PBEsol run on ordered W₀.₇₅Mo₀.₂₅O₃ (space group Amm2), uniaxial strain ∥ [100]: -2% finished: a = 5.215 Å, unit-cell parameter b = 10.75 Å, lattice constant c = 7.910 Å, density ρ = 6.287 g/cm^3, mean NN distance = 1.821 Å, minimum distance from O to its nearest neighbors = 1.730 Å